Computed values

Task: estimate the DFT (r2SCAN) result for ordered Ba0.5Sr0.5HfO3 (R3) (+1.5% shear strain between [0001] and [11-20]).
Answer: static dielectric constant κ 13.1